unimolecular decomposition of SiHBrI2(g) to SiHI2(g) and Br(g) / B2GP-PLYP-D3(BJ)//ωB97X-D3(BJ) (remark: not checked against measurements) / energy required to break the bond at T = 0 K 3.69 eV
gas-phase dissociation ZnMe(OSiH3) → ZnMe + SiH3O / PBE0-D3(BJ)//ωB97X-D3(BJ) (remark: not checked against measurements) / energy required to break the bond at T = 0 K 4.49 eV
gas-phase dissociation SnCl2(NEtMe) → SnCl(NEtMe) + Cl / PBE0-D3(BJ)//ωB97X-D3(BJ) (remark: not checked against measurements) / energy required to break the bond at T = 0 K 2.32 eV
unimolecular decomposition of GeF2Br2(g) to GeFBr2(g) and F(g) / r2SCAN-D4//ωB97X-D3(BJ) (remark: not checked against measurements) / energy required to break the bond at T = 0 K 4.96 eV
gas-phase dissociation EtC≡CEt → CH3CHCCCH2CH3 + H, parent molecule: 3-hexyne / CCSD(T)//ωB97X-D3(BJ) (remark: not checked against measurements) / energy required to break the bond at T = 0 K 3.75 eV
gas-phase dissociation CH2CHO → CH2=C=O + H, parent molecule: vinoxy radical / ωB97M-V//ωB97X-D3(BJ) (remark: not checked against measurements) / energy required to break the bond at T = 0 K 1.49 eV
gas-phase dissociation InMe(SiMe3) → InMe + SiMe3 / B2GP-PLYP-D3(BJ)//ωB97X-D3(BJ) (remark: not checked against measurements) / energy required to break the bond at T = 0 K 1.08 eV
unimolecular decomposition of TiFCl(g) to TiCl(g) and F(g) / CCSD(T)//ωB97X-D3(BJ) (remark: not checked against measurements) / energy required to break the bond at T = 0 K 6.55 eV
loss of CO from MnBr(CO) to give MnBr in the gas phase / ωB97M-V//ωB97X-D3(BJ) (remark: not checked against measurements) / energy required to break the bond at T = 0 K 0.61 eV
unimolecular decomposition of RuO2Cl2(g) to RuO2Cl(g) and Cl(g) / B2GP-PLYP-D3(BJ)//ωB97X-D3(BJ) (remark: not checked against measurements) / energy required to break the bond at T = 0 K 2.49 eV
unimolecular decomposition of CHF2I(g) to CF2I(g) and H(g) / CCSD(T)//ωB97X-D3(BJ) (remark: not checked against measurements) / energy required to break the bond at T = 0 K 4.18 eV
gas-phase dissociation HfCp2Me → HfCpMe + Cp / r2SCAN-D4//ωB97X-D3(BJ) (remark: not checked against measurements) / energy required to break the bond at T = 0 K 4.64 eV